MACE-MPA-0 (machine-learned potential) predicts that CsKNaI3 (space group C2/m) has a Hill-averaged shear modulus GH of 5.42 GPa, a Young's modulus (Voigt–Reuss–Hill average) of 13.96 GPa, an ω_max(Γ) of the simulation cell of 131.6 cm-1, an excess enthalpy over a mechanical mixture of P-3m1 CsK2I3 and P-3m1 CsNa2I3 of 10.18 meV atom⁻¹, a Poisson's ratio (Voigt–Reuss–Hill average) of 0.288 and a longitudinal acoustic velocity (polycrystalline average) of 2.298 km s⁻¹. SevenNet-l3i5 (machine-learned potential) predicts that BaAg2SiSe2Te2 (space group C2) has a Hill-averaged shear modulus GH of 9.96 GPa, a Young's modulus (Voigt–Reuss–Hill average) of 26.56 GPa, a Poisson's ratio (Voigt–Reuss–Hill average) of 0.334, a longitudinal acoustic velocity (polycrystalline average) of 2.687 km s⁻¹, a transverse sound velocity vt of the polycrystalline aggregate of 1.342 km s⁻¹ and a ΘD (elastic) of 144.5 K. MACE-MPA-0 (machine-learned potential) predicts that NiPd3Ti4 (space group Cm) (remark: doubtful) has a Hill-averaged shear modulus GH of 32.01 GPa, a Young's modulus (Voigt–Reuss–Hill average) of 89.35 GPa, an ω_max(Γ) of the simulation cell of 247.1 cm-1, a Poisson's ratio (Voigt–Reuss–Hill average) of 0.395, a longitudinal acoustic velocity (polycrystalline average) of 4.861 km s⁻¹ and a transverse sound velocity vt of the polycrystalline aggregate of 2.022 km s⁻¹. PET-OMat-S (machine-learned potential) gives VFeCo4B8 (space group C2/m) a Hill-averaged shear modulus GH of 143.3 GPa, a Young's modulus (Voigt–Reuss–Hill average) of 368.2 GPa, an ω_max(Γ) of the simulation cell of 880.2 cm-1, an excess enthalpy over a mechanical mixture of Immm FeCo2B4 and Immm VCo2B4 of 10.95 meV atom⁻¹, a Poisson's ratio (Voigt–Reuss–Hill average) of 0.285 and a longitudinal acoustic velocity (polycrystalline average) of 8.511 km s⁻¹. PET-MAD-S 1.6 (machine-learned potential) gives GaAl4Sb5 (space group I-4m2) a Hill-averaged shear modulus GH of 26.56 GPa, a Young's modulus (Voigt–Reuss–Hill average) of 67.79 GPa, a single-crystal elastic constant C11 of 91.57 GPa, a single-crystal elastic constant C12 of 21.14 GPa, a single-crystal elastic constant C13 of 38.82 GPa and a single-crystal elastic constant C33 of 74.04 GPa. SevenNet-l3i5 (machine-learned potential) gives SrRuOsO6 (space group P312) a Hill-averaged shear modulus GH of 29.86 GPa, a Young's modulus (Voigt–Reuss–Hill average) of 80.23 GPa, a single-crystal elastic constant C11 of 174.6 GPa, a single-crystal elastic constant C12 of 105.1 GPa, a single-crystal elastic constant C13 of 56.06 GPa and a single-crystal elastic constant C33 of 80.39 GPa. PET-MAD-S 1.6 (machine-learned potential) predicts that Y4Lu4C3N (space group C2/m) has a Hill-averaged shear modulus GH of 33.40 GPa, a Young's modulus (Voigt–Reuss–Hill average) of 84.01 GPa, an ω_max(Γ) of the simulation cell of 505.4 cm-1, an excess enthalpy over a mechanical mixture of R-3m Y8C3N and R-3m Lu8C3N of -18.22 meV atom⁻¹, a Poisson's ratio (Voigt–Reuss–Hill average) of 0.258 and a longitudinal acoustic velocity (polycrystalline average) of 3.810 km s⁻¹. MACE-MPA-0 (machine-learned potential) gives calcium pyrovanadate (space group C2/m) a Hill-averaged shear modulus GH of 28.66 GPa, a Young's modulus (Voigt–Reuss–Hill average) of 75.88 GPa, a Poisson's ratio (Voigt–Reuss–Hill average) of 0.324, a longitudinal acoustic velocity (polycrystalline average) of 6.191 km s⁻¹, a transverse sound velocity vt of the polycrystalline aggregate of 3.159 km s⁻¹ and a ΘD (elastic) of 423.1 K. PET-OMat-S (machine-learned potential) gives MgSc4Al5 (space group P4/mmm) a Hill-averaged shear modulus GH of 31.74 GPa, a Young's modulus (Voigt–Reuss–Hill average) of 82.59 GPa, a single-crystal elastic constant C11 of 101.8 GPa, a single-crystal elastic constant C12 of 47.06 GPa, a single-crystal elastic constant C13 of 65.52 GPa and a single-crystal elastic constant C33 of 69.89 GPa. PET-OMat-S (machine-learned potential) predicts that Ti2NbCu12 (space group I4/m) has a Hill-averaged shear modulus GH of 38.68 GPa, a Young's modulus (Voigt–Reuss–Hill average) of 106.2 GPa, a single-crystal elastic constant C11 of 179.0 GPa, a single-crystal elastic constant C12 of 119.5 GPa, a single-crystal elastic constant C13 of 118.8 GPa and a single-crystal elastic constant C33 of 178.1 GPa. PET-OMat-S (machine-learned potential) predicts that BaRh2Zn2 (space group I4/mmm) (remark: doubtful: the cell is unstable against strain in DFT) has a Hill-averaged shear modulus GH of 12.43 GPa, a Young's modulus (Voigt–Reuss–Hill average) of 33.87 GPa, a single-crystal elastic constant C11 of 93.92 GPa, a single-crystal elastic constant C12 of 19.55 GPa, a single-crystal elastic constant C13 of 20.40 GPa and a single-crystal elastic constant C33 of 65.95 GPa. PET-OMat-S (machine-learned potential) gives Cs4KCuBi2 (space group R-3m) a Hill-averaged shear modulus GH of 3.38 GPa, a Young's modulus (Voigt–Reuss–Hill average) of 9.17 GPa, a single-crystal elastic constant C11 of 18.74 GPa, a single-crystal elastic constant C12 of 9.74 GPa, a single-crystal elastic constant C13 of 2.52 GPa and a single-crystal elastic constant C33 of 29.35 GPa.